formula & space group & method & result \\
\hline
iron rhodium germanide (Fe$_{3}$Rh$_{4}$Ge) & #123 & r²SCAN & magnetic moment on the rhodium atom 0.21 Bohr magnetons \\
Hf2Fe3Si & P63/mmc & r²SCAN & magnetic moment on the hafnium atom -0.45 Bohr magnetons; magnetic moment on the iron atom 2.09 Bohr magnetons; magnetic moment on the silicon atom -0.04 Bohr magnetons \\
gadolinium iodide (GdI) & #166 & r2SCAN+rVV10 & magnetic moment on the gadolinium atom 7.38 Bohr magnetons \\
Ti$_{3}$SeBr$_{7}$ & #143 & r2SCAN+U+rVV10 & magnetic moment on the titanium atom 0.88 Bohr magnetons; magnetic moment on the selenium atom -0.03 Bohr magnetons \\
cesium cerium plutonium selenide (Cs$_{3}$Ce$_{3}$PuSe$_{8}$) & #166 & r2SCAN+rVV10 & magnetic moment on the cerium atom 0.77 Bohr magnetons; magnetic moment on the plutonium atom 4.73 Bohr magnetons \\
TiSrAsF & #129 & r²SCAN & magnetic moment on the titanium atom 1.11 Bohr magnetons \\
CaFeVP$_{4}$O$_{14}$ & #1 & r2SCAN+U & magnetic moment on the iron atom 3.40 Bohr magnetons; magnetic moment on the vanadium atom 0.81 Bohr magnetons \\
Zr-Ni-Rh compound ZrNi$_{4}$Rh & #216 & r²SCAN & magnetic moment on the zirconium atom -0.15 Bohr magnetons; magnetic moment on the nickel atom 0.49 Bohr magnetons; magnetic moment on the rhodium atom 0.50 Bohr magnetons \\
ZnBa$_{2}$GeN & #11 & r2SCAN+rVV10 & magnetic moment on the germanium atom 0.09 Bohr magnetons; magnetic moment on the nitrogen atom 0.05 Bohr magnetons \\
V$_{2}$FeBaNa$_{2}$O$_{8}$ & #12 & r2SCAN+U & magnetic moment on the iron atom 3.46 Bohr magnetons; magnetic moment on the vanadium atom 0.04 Bohr magnetons \\
ZrV6Ga6 & Immm & r²SCAN & magnetic moment on the zirconium atom -0.06 Bohr magnetons \\
C$_{15}$H$_{17}$CuN$_{5}$O & #4 & r2SCAN+rVV10 & magnetic moment on the copper atom 0.59 Bohr magnetons; magnetic moment on the oxygen atom 0.06 Bohr magnetons \\
Cr2GeS4 & Fd-3m & r²SCAN & magnetic moment on the chromium atom 2.90 Bohr magnetons; magnetic moment on the sulfur atom -0.11 Bohr magnetons \\
FrFePO4·6H2O & Imm2 & r2SCAN+U & magnetic moment on the iron atom 3.51 Bohr magnetons \\
Al$_{3}$PuB$_{4}$O$_{12}$ & #5 & r²SCAN & magnetic moment on the plutonium atom 4.43 Bohr magnetons \\
Ca-Fe-Rh-Sn compound Ca$_{2}$FeRhSn$_{4}$ & #38 & r²SCAN & magnetic moment on the iron atom 2.63 Bohr magnetons \\
Cr-Co-Ni compound Cr$_{2}$Co$_{3}$Ni$_{3}$ & #47 & r²SCAN & magnetic moment on the chromium atom 2.68 Bohr magnetons \\
K2Cu(SO4)2·6H2O & P21/c & r²SCAN & magnetic moment on the copper atom 0.75 Bohr magnetons \\
W-Fe compound WFe$_{2}$ & #227 & r²SCAN & magnetic moment on the tungsten atom 0.08 Bohr magnetons; magnetic moment on the iron atom 2.54 Bohr magnetons \\
Fe5Cr(PO4)6 & R3 & r2SCAN+U & magnetic moment on the chromium atom -2.35 Bohr magnetons \\
thallium uranium tin selenide (Tl$_{2}$USnSe$_{4}$) & #10 & r2SCAN+rVV10 & magnetic moment on the uranium atom 2.02 Bohr magnetons \\
barium magnesium platinum oxide (Ba$_{3}$MgPt$_{2}$O$_{9}$) & #194 & r²SCAN & magnetic moment on the platinum atom 0.29 Bohr magnetons \\
calcium gold antimonide (Ca$_{3}$AuSb$_{2}$) & #62 & r2SCAN+rVV10 & magnetic moment on the gold atom 0.03 Bohr magnetons \\
Np$_{2}$AsH$_{2}$Se & #164 & r²SCAN & magnetic moment on the neptunium atom 3.05 Bohr magnetons; magnetic moment on the arsenic atom -0.22 Bohr magnetons; magnetic moment on the selenium atom -0.07 Bohr magnetons \\
CaHgF6 & R-3 & r²SCAN & magnetic moment on the mercury atom 0.60 Bohr magnetons; magnetic moment on the fluorine atom 0.23 Bohr magnetons \\
Eu$_{2}$CuS$_{2}$O$_{14}$Te$_{2}$ & #2 & r2SCAN+U & magnetic moment on the europium atom 5.99 Bohr magnetons; magnetic moment on the copper atom 0.71 Bohr magnetons \\
IrPtCu2 & R-3m & r²SCAN & magnetic moment on the iridium atom 0.30 Bohr magnetons; magnetic moment on the copper atom 0.04 Bohr magnetons \\
EuGeBr$_{4}$ & #5 & r2SCAN+rVV10 & magnetic moment on the europium atom 6.88 Bohr magnetons \\
VMn2Ga5 & I4/mmm & r²SCAN & magnetic moment on the vanadium atom -1.91 Bohr magnetons; magnetic moment on the manganese atom 3.28 Bohr magnetons \\
MgCu2-type Fe$_{2}$Sc & - & r²SCAN & magnetic moment on the scandium atom -0.75 Bohr magnetons; magnetic moment on the iron atom 2.46 Bohr magnetons \\
UP2Se6 & P42/m & r2SCAN+rVV10 & magnetic moment on the uranium atom 2.02 Bohr magnetons \\
La-Y-Co compound LaY$_{3}$Co & #12 & r²SCAN & magnetic moment on the lanthanum atom 0.03 Bohr magnetons; magnetic moment on the cobalt atom 0.03 Bohr magnetons \\